{"compound": "C1 Ge6 Si6 Ta1", "space_group": "Cm, No. 8", "method": "r²SCAN", "density of states within about 0.4 eV of the Fermi level [states/eV per atom]": 0.288}
{"compound": "Co3 Ga2 Ge1", "space_group": "Cmmm, No. 65", "system": "ferromagnetic", "method": "GGA-PBEsol", "density of states within about 0.4 eV of the Fermi level [states/eV per atom]": 0.579, "spin polarisation near the Fermi level [%]": 15.43, "largest spin moment on one atom [μB]": 0.519}
{"compound": "Ga1 Ge1 Mn1", "space_group": "P4/nmm, No. 129", "system": "ferromagnetic", "method": "LAK", "density of states within about 0.4 eV of the Fermi level [states/eV per atom]": 0.413, "spin polarisation near the Fermi level [%]": -25.26, "largest spin moment on one atom [μB]": 3.447, "experiment": "Ga1 Ge1 Mn1 (Cu2Sb type, P4/nmm): ordered moment = 1.66 μB (for Mn, M(I) site)"}
{"compound": "Mo2TiCrN4", "space_group": "Imma", "method": "BEEF-vdW", "density of states within about 0.4 eV of the Fermi level [states/eV per atom]": 0.576, "spin polarisation near the Fermi level [%]": 13.91, "largest spin moment on one atom [μB]": 2.585}
{"compound": "C1 Hf2 Mn2 Si2", "space_group": "I4/mmm, No. 139", "system": "ferromagnetic", "method": "LDA", "density of states within about 0.4 eV of the Fermi level [states/eV per atom]": 0.731, "spin polarisation near the Fermi level [%]": -12.55, "largest spin moment on one atom [μB]": 0.668}
{"compound": "Mn2Ni3AlS8", "space_group": "R-3m", "method": "rMS-RPBEl", "density of states within about 0.4 eV of the Fermi level [states/eV per atom]": 0.436, "spin polarisation near the Fermi level [%]": -53.53, "largest spin moment on one atom [μB]": 4.011}
{"compound": "Al6 Co2 Pt1 Rh2 Ru1", "space_group": "Pmm2, No. 25", "method": "GGA-PBEsol", "density of states within about 0.4 eV of the Fermi level [states/eV per atom]": 0.346}
{"compound": "C3 Ge1 Pb8", "space_group": "P3m1, No. 156", "method": "rev-vdW-DF2", "density of states within about 0.4 eV of the Fermi level [states/eV per atom]": 0.437}
{"compound": "Mo14 Nb1 Ti1", "space_group": "Cmmm, No. 65", "system": "under uniaxial strain of +3% in the [001] direction", "method": "optPBE-vdW", "density of states within about 0.4 eV of the Fermi level [states/eV per atom]": 0.625}
{"compound": "Al6 Co4 Ir1 Ni1", "space_group": "P4mm, No. 99", "method": "r²SCAN", "remark": "doubtful", "density of states within about 0.4 eV of the Fermi level [states/eV per atom]": 0.317, "spin polarisation near the Fermi level [%]": 22.14, "largest spin moment on one atom [μB]": 0.768}
{"compound": "C6 Ta3 Ti2 W1", "space_group": "P-3m1, No. 164", "system": "under uniaxial strain of -0.5% in the [11-20] direction", "method": "r²SCAN+rVV10", "density of states within about 0.4 eV of the Fermi level [states/eV per atom]": 0.312, "energy relative to the unstrained cell [meV/atom]": 0.402, "uniaxial stress, positive in tension [GPa]": -2.610}
{"compound": "Ga1 Sn2 Zr5", "space_group": "I4/mcm, No. 140", "method": "v2-sregTM", "density of states within about 0.4 eV of the Fermi level [states/eV per atom]": 0.951}